Formula	Symmetry	Functional	Remark	Energy of mixing from HPbSeBr and HPbSeCl in the C2/m structure [meV/atom]
H2Pb2Se2BrCl	Cm	DFT-LDA	doubtful: it includes the strain energy of another functional's geometry	-1.115